DFT results

Formula	Functional	Remark	Result
PbClF (001) with a VNi3 (001) overlayer	r2SCAN+rVV10 with HSE06 band edges	this method failed a lab check: a barrier's change between two metals on one substrate	hole injection barrier 3.45 eV
Ni (001) coating on brookite-structured TiO2 (110)	r2SCAN+rVV10	-	interface spacing 1.49 angstrom
C49-TiSi2/Si (001) metal-semiconductor junction, with interfacial Sc	r2SCAN with HSE06 band edges	this method failed its lab check	electron injection barrier 0.49 eV; hole injection barrier 0.63 eV
vertical InSe/HfNI heterostructure of monolayers	HSE06 with r2SCAN's spin-orbit shift	-	calculated bandgap of HfNI 1.367 eV; calculated bandgap of InSe 2.388 eV